First-principles data

## substitutional Bi on the Zr site in amorphous Zr41Si11N48, sample mean, one value per site
PBEsol on r2SCAN geometries results
remark: not checked against measurements; a learned potential made the glass; some hops end in hardly any well; other atoms move most in some hops; sites were chosen for an easy hop of the host's atom
vacancy exchange barrier with a neighboring Zr vacancy: 0.80 eV

## substitutional Nb on the Zr site in amorphous Zr41Si11N48, sample mean, one value per site
RPBE on r2SCAN geometries results
remark: not checked against measurements; a learned potential made the glass; some hops don't start from their lowest state; the electronic state varies in some hops; sites were chosen for an easy hop of the host's atom
vacancy exchange barrier with a neighboring Zr vacancy: 1.91 eV